DFT results

Si on Al's site next to Ti on Al's site in wurtzite AlN (space group P63mc) (charge +1, spin 1/2, about C1 symmetry, nucleus: Al with 4 N at 1.87 to 1.95 Å, 3.17 Å from the atom with the most spin) was studied in DD-PBE0 on HSE06 geometries (remark: the isotropic part lacks core polarization), where its ²⁷Al isotropic hyperfine coupling constant equals 12.4 MHz and its ²⁷Al dipolar hyperfine coupling b (A<sub>∥</sub> = a<sub>iso</sub> + 2b) equals 1.15 MHz. Within r2SCAN on r2SCAN+rVV10 geometries, a B atom (in B2H5; bonded to 3 H and B, and to Al of the surface) of the adsorbed product of the step B2H6 → H* + B2H5* (B2H6 dissociates at its B-H bond) on adsorbate-free Al (111) facet (coverage 0.91 per nm²) (remark: the product may have lower forms) is found to have a B Bader charge (ground state) of 0.72 e, a net Bader charge of the core-ionized boron atom, core-hole charge included of -0.60 e and a Bader electron gain ΔN of the adsorbate in response to core ionization (overestimates the transferred charge) of 0.79.